First-principles data

Within HSE06, Be2Cu4SnGeS8 (C2) is found to have an optical transition energy (median) of 6.375 eV.
The (101) surface of Gd2CoAl4Ge2 (I4/mmm) (8.0 Å film) was studied in HSE12s, where its total magnetic moment per atom equals 1.72 μB/atom.
Within HSE06, Pt$_{9}$YZr$_{2}$ (No. 123) is found to have an average DOS within approximately ±0.4 eV of the Fermi level of 0.287 states/eV per atom.
Y at the Ca position (YCa) in CaO$_{8}$TeZr$_{2}$ (No. 65) (1 in every 4 substituted) was studied in HSE06 (remark: doubtful: it includes the strain energy of another functional's geometry), where its ΔE$_{sub}$ equals -0.83 eV.
The (10-10) face of C$_{3}$Nb$_{4}$V$_{2}$ (No. 157) (18.2 Å thin film) was studied in r2SCAN, where its E$_{vac}$ − E$_{F}$ equals 3.38 eV.
The (010) face of Pb$_{3}$S$_{2}$Se (No. 11) (8.4 Å thin film) was studied in HSE06, where its conduction band minimum below the vacuum level equals 3.02 eV.
Cl at the Te position (ClTe) (next to 1 As and 2 Sb) in AsSbTe$_{3}$ (No. 62) (1 in every 24 substituted) was studied in r2SCAN+D4 (remark: doubtful: it includes the strain energy of another functional's geometry), where its ΔE$_{sub}$ equals -0.42 eV.
Within r2SCAN, perovskite CaNbO$_{3}$ is found to have an atomic volume of 12.2 Å³/atom.